{"formula": "AlSrGeF", "sg": "P4/nmm", "xc": "HSE06", "free path beyond which half of the heat is carried at 300 K by the Boltzmann equation in HSE06 [nm]": 13.0, "share of the heat-carrying phonons' scattering that is by four-phonon collisions at 300 K by the Boltzmann equation in HSE06 [%]": 8.4}
{"formula": "orthorhombic CrVO4", "sg": "Cmcm", "xc": "HSE06", "free path beyond which half of the heat is carried at 300 K by the Boltzmann equation in HSE06 [nm]": 74.4, "share of the heat-carrying phonons' scattering that is by four-phonon collisions at 300 K by the Boltzmann equation in HSE06 [%]": 3.2}
{"formula": "Zn4MnSe4S", "sg": "Imm2", "xc": "HSE06", "free path beyond which half of the heat is carried at 300 K by the Boltzmann equation in HSE06 [nm]": 196.7, "share of the heat-carrying phonons' scattering that is by four-phonon collisions at 300 K by the Boltzmann equation in HSE06 [%]": 13.7}
{"formula": "CrCuSe2", "sg": "R3m", "xc": "HSE06", "free path beyond which half of the heat is carried at 300 K by the Boltzmann equation in HSE06 [nm]": 44.8, "share of the heat-carrying phonons' scattering that is by four-phonon collisions at 300 K by the Boltzmann equation in HSE06 [%]": 17.0}
{"formula": "Mg5CuO6", "sg": "C2/m", "xc": "HSE06", "free path beyond which half of the heat is carried at 300 K by the Boltzmann equation in HSE06 [nm]": 51.9, "share of the heat-carrying phonons' scattering that is by four-phonon collisions at 300 K by the Boltzmann equation in HSE06 [%]": 7.2}
{"formula": "Sn2Cd2Sb3P", "sg": "C2", "xc": "HSE06", "free path beyond which half of the heat is carried at 300 K by the Boltzmann equation in HSE06 [nm]": 186.6, "share of the heat-carrying phonons' scattering that is by four-phonon collisions at 300 K by the Boltzmann equation in HSE06 [%]": 13.7}
{"formula": "Li2MnVP2O8F2", "sg": "P-1", "xc": "HSE06", "free path beyond which half of the heat is carried at 300 K by the Boltzmann equation in HSE06 [nm]": 9.4, "share of the heat-carrying phonons' scattering that is by four-phonon collisions at 300 K by the Boltzmann equation in HSE06 [%]": 19.5}
{"formula": "NiO", "sg": "Fm-3m", "xc": "HSE06", "free path beyond which half of the heat is carried at 300 K by the Boltzmann equation in HSE06 [nm]": 165.3, "share of the heat-carrying phonons' scattering that is by four-phonon collisions at 300 K by the Boltzmann equation in HSE06 [%]": 10.0}